DFT results

compound; symmetry; theory; result
Sr(OH)2·H2O; Cm; r²SCAN+rVV10; calculated direct gap E_g^dir 5.30 eV
CuS2 (copper disulphide); Pnnm; PBE; magnetic moment per atom 0.00 Bohr magnetons per atom